Simulation summary

r2SCAN gives Bi substituting for Sn in a sheet of Sn2MoHfSe8 (1 of 6 replaced) (remark: doubtful: a reported test of magnetic order or of stability may not show what is said of it) a N(E) within ~0.4 eV of E_F of 0.256 states/eV per atom.

HISS gives a neutral Hf antisite on the Ni site in SnNiRhHf (F-43m) (32 atoms/cell) a N(E) within ~0.4 eV of E_F of 0.384 states/eV per atom.

BEEF-vdW predicts that a neutral Ga antisite on the In site (site 1 of 4) in Ga2In4N5As (P1) (24 atoms/cell) has a N(E) within ~0.4 eV of E_F of 0.079 states/eV per atom.

r2SCAN+D3(BJ) predicts that Br substituting for Se in V2Se (P4/nmm) (1 in 8) has a N(E) within ~0.4 eV of E_F of 0.761 states/eV per atom.